Computed values

Calculations on potassium tin arsenide (KSnAs) (space group P63mc, hexagonal) (start: r²SCAN) with G₀W₀@r2SCAN yield an excess of the least direct gap over the band gap by G0W0 from r2SCAN of 0.02 eV.

Calculations on Ga4SnO8 (space group C2/m) (start: r²SCAN) with G₀W₀@r2SCAN yield an excess of the least direct gap over the band gap by G0W0 from r2SCAN of 0.06 eV.